First-principles data

Formula; Space group; System; Theory; Calculated band gap [eV]
LaYO4; #8; -; EV93; 3.83
(10-10) Mg3La3PdIn2 surface; #189; film thickness 13.2 Å; GGA-PBEsol; 0.00
(110) Hf5MoRu4 surface; #123; film thickness 6.8 Å; HSE; 0.00
(100) Pb3Sn2Se2Te3 surface; #12; film thickness 19.1 Å; r²SCAN; 0.34
MnAl; Pm-3m; -; mBEEF; 0.00
Mg4GaSn; -; thin (101)-oriented layer, ~11 Å thick ({111} of the parent cubic lattice), outermost Mg replaced by Al; GGA-PBEsol; 0.00
(010) SrSnS2 surface; #8; film thickness 5.9 Å; GW (G0W0@PBE); 3.22
FePt4; I4/m; -; HSE12; 0.00
(110) SrAu2Ge2 surface; #129; film thickness 6.7 Å; HSE; 0.00
Hf3CoNi2Al3; #189; -; HISS; 0.00
TiIr2; #65; -; HSE; 0.00
ordered Ru2PdNiSi2.5Ge1.5; #8; -; HSE12; 0.00
(100) ZnIn2GeN4 surface; #121; film thickness 7.1 Å; HISS; 0.62
(010) Ca2SnSe4 surface; #55; film thickness 11.7 Å; HSE; 1.37
SrIrZnSn; R3m; -; HSE; 0.00
Nb5IrRh4; P4/mmm; (110) surface, 4.0 Å film; r²SCAN; 0.00
WFe2Ni; I-4m2; -; HSEsol; 0.00
RuCo4AlSi4; #38; -; PBEsol+DMFT; 0.00
(110) Mg4Au3Ga surface; #123; film thickness 9.3 Å; r²SCAN; 0.00
BiSb7S12; #6; -; M06-2X; 4.01
Sc2CoAl3; P63/mmc; (10-10) surface, 9.1 Å film; GGA-PBEsol; 0.00
RbScS2; #160; -; GGA-PBEsol; 1.74
(101) Ag7Cu3 surface; #123; film thickness 8.4 Å; r²SCAN; 0.00
BaSO4; Pnma; (001) surface, 3.6 Å film; r²SCAN+D3(BJ)-ATM; 5.19